r2SCAN+rVV10 predicts that the band of the antisymmetric C-H stretch of CH3 bonded to Al (6 modes per cell) at the reacting site after the step O-SiMe3* + [AlMe2(OiPr)]2 → O-Al2Me3(OiPr)2* + SiMe4 (earlier: SiMe3(NMe2) binds at O-H and loses NMe2 as HNMe2) on OH-terminated α-cristobalite SiO2(101) with 4.9 single Si-OH groups per nm² (1.6 nm² cell) (remark: the product may have lower forms) has an avg. bond length (stretching bonds) of 1.097 angstrom and a Cartesian interatomic force constant along the bond of 29.6 eV/Å².